Calculated properties

* Au4 Ge1 In1 (C2/m): DFT-r2SCAN average volume of gold atoms by Bader partitioning 21.5 Å³, average volume of indium atoms by Bader partitioning 19.4 Å³, average volume of germanium atoms by Bader partitioning 15.2 Å³
* Ba4 Sb3 (I-43d): r2SCAN+rVV10 interband imaginary permittivity ε″ at 0.5 eV 17, interband imaginary permittivity ε″ at 0.75 eV 12, interband imaginary permittivity ε″ at 1 eV 4.5, interband imaginary permittivity ε″ at 1.25 eV 1.2, interband imaginary permittivity ε″ at 1.5 eV 0.45, interband imaginary permittivity ε″ at 2 eV 6.5